Calculations on Ti₂CN(0 1 0) surface (space group C2/m, no. 12) (4.5 Å thick film) with SevenNet-l3i5 (machine-learned potential) yield a surface energy of 3.10 J/m2.

Calculations on Ga₂NAs(112̄0) surface (space group P3m1, no. 156) (5.4 Å thick film) with PBE yield a surface energy of 0.29 J/m2.

Calculations on MnVSi₂(1 0 0) surface (space group P2₁, no. 4) (4.6 Å thick film) with LDA (remark: doubtful: it includes the strain energy of another functional's geometry) yield a surface energy of 2.32 J/m2.

Calculations on ordered NiGe₀.₅Si₀.₅(0 1 0) surface (space group P2₁/m, no. 11) (5.1 Å thick film) with SevenNet-0 (machine-learned potential) yield a surface energy of 1.28 J/m2.